Simulation summary

When a hexagonal Be(0001)/cubic LaAlO3(110) stack, coincidence cell 2 is calculated with r²SCAN+rVV10 (remark: this method failed a lab check: work of separation), the work of separation (WoS) is 1.16 J/m2.